Fe₄GaAl₅ (P4/mmm, No. 123), (110) surface, 4.1 Å thin film by HSE06 → theoretical energy gap 0.00 eV